LiLa2CoO6 (R-3) | r2SCAN | formation enthalpy: -2.6 eV atom⁻¹
HgAl8B14 (P-6m2) | r2SCAN | V/N: 9 Å3/atom
W2MoS6 (Cmcm) | r2SCAN+D4 | magnetic moment: 0.0 μB per atom
Ca6Ag2SnTe3 (C2/m), (010) surface | r2SCAN+rVV10 (remark: perhaps lowered by a distortion) | surface energy σ: 0.6 J/m2
CrMnB$_{8}$ (#10) | r2SCAN | formation enthalpy: -0.3 eV atom⁻¹
La$_{2}$WO$_{6}$ (#15) | r2SCAN | shear elastic modulus: 49 GPa | Young's modulus (Y): 128 GPa
ordered Mg$_{0.8}$Cd$_{0.2}$O (#87) | HSE06 | calculated minimum direct energy gap: 4.94 eV | calculated band gap with SOC: 4.01 eV | calculated density: 4.74 g/cm³ | formation energy ΔE$_{cp}$ relative to the most competing phases: 67 meV per atom
NbNi (R-3m) | r2SCAN (remark: the magnetic order is undecided) | site magnetic moment (max.): 0.52 μB | magnetisation μ$_{0M}$: 0.00 T | modulus of the electron spin polarization P(E$_{F}$): 0.00 % | FM stabilisation energy against the most favourable competing order: -2 meV per magnetic atom